Computed values

Calculations on gaseous SiF3 (name: silicon trifluoride) with PBE0-D3(BJ)//ωB97X-D3(BJ) (remark: this method's mean absolute error is over its lab check's limit) yield an EA (adiabatic) of 2.29 eV.
Calculations on gaseous GaCpCl (name: chloro(cyclopentadienyl)gallium) with ωB97M-V//ωB97X-D3(BJ) (remark: not checked against measurements) yield an adiabatic electron affinity (rearranged anion) of 2.90 eV.